We ran DFT-LDA on Ga<sub>4</sub>AsPSb<sub>2</sub> [No. 82] and found that its hole mass (harmonic mean over directions) is 0.089 m_e, its shear modulus (Hill average) is 41.78 GPa, its Young's modulus (Hill average) is 103.8 GPa, its highest zone-centre vibration of the computed cell is 349.9 cm⁻¹, its energy of mixing from Ga2AsSb and Ga2PSb in the I-42d structure is 1.191 meV/atom and its Poisson's ratio (Hill average) is 0.243.
When Sr<sub>2</sub>Y<sub>2</sub>AgAuSe<sub>6</sub> [No. 38] is calculated with HISS, the hole mass (harmonic mean over directions) is 0.460 m_e and the energy of mixing from SrYAgSe3 and SrYAuSe3 in the Cmcm structure is -0.519 meV/atom.
When Ga2AlP2As [Cm] is calculated with GGA-PBEsol, the hole mass (harmonic mean over directions) is 0.234 m_e, the shear modulus (Hill average) is 47.45 GPa, the Young's modulus (Hill average) is 118.9 GPa, the Poisson's ratio (Hill average) is 0.253 and the Vickers hardness (empirical estimate) is 7.165 GPa.
We ran TASK on YTeH [C2/m] (remark: doubtful) and found that its hole mass (harmonic mean over directions) is 1.370 m_e.
When PbSnSSe [No. 160] is calculated with HSE06 hybrid DFT (remark: doubtful: the gap is so narrow that the bands may be inverted), the hole mass (harmonic mean over directions) is 0.089 m_e.
When YSc3O8 [Cm] is calculated with r²SCAN+D3(BJ) (remark: doubtful), the hole mass (harmonic mean over directions) is 2.055 m_e.
When TiRhAs [No. 216] is calculated with MS2, the hole mass (harmonic mean over directions) is 0.580 m_e.
When Al<sub>2</sub>S<sub>2</sub>Se [No. 12] is calculated with HSE06+D3(BJ), the hole mass (harmonic mean over directions) is 0.599 m_e, the shear modulus (Hill average) is 23.35 GPa, the Young's modulus (Hill average) is 59.31 GPa and the Poisson's ratio (Hill average) is 0.270.
We ran r²SCAN+SOC on Sr<sub>4</sub>P<sub>2</sub>BrI [No. 166] and found that its hole mass (harmonic mean over directions) is 0.869 m_e.
We ran GGA-PBEsol on Pb<sub>3</sub>SnSTe<sub>3</sub> [No. 160] (remark: doubtful: the gap is so narrow that the bands may be inverted) and found that its hole mass (harmonic mean over directions) is 0.092 m_e.
We ran M11-L on KLiNb<sub>2</sub>O<sub>6</sub> [No. 160] and found that its hole mass (harmonic mean over directions) is 1.711 m_e.
We ran SCAN on SnTiO3 [P21/m] and found that its hole mass (harmonic mean over directions) is 1.294 m_e.
We ran WC on CdZn<sub>3</sub>S<sub>3</sub>Te [No. 8] (remark: doubtful) and found that its hole mass (harmonic mean over directions) is 0.443 m_e.
We ran HLE16 on K2TeS2 [Cmc21] and found that its hole mass (harmonic mean over directions) is 1.952 m_e.
When calcium metaphosphate [No. 12] is calculated with GGA-PBEsol, the hole mass (harmonic mean over directions) is 2.203 m_e.
When LuHBr2 [P63/mmc] is calculated with r²SCAN+D3(BJ), the hole mass (harmonic mean over directions) is 1.325 m_e, the shear modulus (Hill average) is 18.79 GPa, the Young's modulus (Hill average) is 46.81 GPa, the elastic constant C11 is 110.2 GPa and the elastic constant C12 is 27.14 GPa.
When Y<sub>2</sub>AlInO<sub>6</sub> [No. 14] is calculated with GGA-PBEsol (remark: doubtful), the hole mass (harmonic mean over directions) is 2.368 m_e.
When B<sub>7</sub>P<sub>2</sub>As<sub>3</sub>Sb<sub>2</sub> [No. 160] is calculated with GFN1-xTB (tight binding), the hole mass (harmonic mean over directions) is 0.221 m_e.
We ran GFN1-xTB (tight binding) on Mo3SSe4Te [Cm] (remark: doubtful: it relaxed to a cell whose proportions differ from the given one's by over 8%) and found that its hole mass (harmonic mean over directions) is 0.539 m_e, its shear modulus (Hill average) is 37.20 GPa, its Young's modulus (Hill average) is 91.46 GPa and its Poisson's ratio (Hill average) is 0.229.
When RbBaP [F-43m] is calculated with GGA-PBEsol (remark: doubtful), the hole mass (harmonic mean over directions) is 1.122 m_e.
We ran r²SCAN+D3(BJ)-ATM on SnHfGe<sub>2</sub>O<sub>7</sub> [No. 5] and found that its hole mass (harmonic mean over directions) is 1.962 m_e.
We ran r2SCAN meta-GGA on Cu<sub>2</sub>AlBSe<sub>4</sub> [No. 82] and found that its hole mass (harmonic mean over directions) is 0.497 m_e.
We ran DFT-LDA on LiCu<sub>2</sub>VSeS<sub>3</sub> [No. 8] and found that its hole mass (harmonic mean over directions) is 0.687 m_e, its shear modulus (Hill average) is 13.80 GPa, its Young's modulus (Hill average) is 36.13 GPa, its highest zone-centre vibration of the computed cell is 490.2 cm⁻¹, its energy of mixing from LiCu2VSe4 and LiCu2VS4 in the P-42m structure is -2.767 meV/atom and its Poisson's ratio (Hill average) is 0.308.
We ran GLLB-SC on SrCaGe [F-43m] (remark: doubtful) and found that its hole mass (harmonic mean over directions) is 0.680 m_e.
We ran GGA-PBEsol on MgAs<sub>2</sub>O<sub>4</sub> [No. 12] and found that its hole mass (harmonic mean over directions) is 3.603 m_e, its shear modulus (Hill average) is 27.65 GPa, its Young's modulus (Hill average) is 63.38 GPa, its highest zone-centre vibration of the computed cell is 683.7 cm⁻¹, its Poisson's ratio (Hill average) is 0.146 and its longitudinal speed of sound in a polycrystal is 4.095 km/s.
When Sc<sub>6</sub>GaN<sub>7</sub> [No. 139] is calculated with r2SCAN meta-GGA, the hole mass (harmonic mean over directions) is 0.364 m_e.
We ran r2SCAN meta-GGA on lithium rubidium sulphate [No. 216] (remark: doubtful) and found that its hole mass (harmonic mean over directions) is 2.640 m_e.
When AgCd2AlSe4 [I-42m] is calculated with r2SCAN meta-GGA (remark: doubtful), the hole mass (harmonic mean over directions) is 0.457 m_e.
When MgZn<sub>4</sub>Se<sub>5</sub> [No. 82] is calculated with DFT-LDA, the hole mass (harmonic mean over directions) is 0.270 m_e, the shear modulus (Hill average) is 23.58 GPa, the Young's modulus (Hill average) is 63.76 GPa, the elastic constant C11 is 97.08 GPa and the elastic constant C12 is 55.54 GPa.
When Ge<sub>2</sub>Bi<sub>2</sub>Te<sub>3</sub>Se<sub>3</sub> [No. 8] is calculated with r²SCAN+D3(BJ), the hole mass (harmonic mean over directions) is 0.388 m_e, the highest zone-centre vibration of the computed cell is 304.9 cm⁻¹ and the energy of mixing from GeBiTe3 and GeBiSe3 in the P-31m structure is 8.180 meV/atom.
We ran r²SCAN+D3(BJ)-ATM on Cd<sub>3</sub>ZnSeTe<sub>3</sub> [No. 160] and found that its hole mass (harmonic mean over directions) is 0.241 m_e.
We ran r2SCAN meta-GGA on YBr<sub>2</sub>Cl [No. 1] and found that its hole mass (harmonic mean over directions) is 1.336 m_e.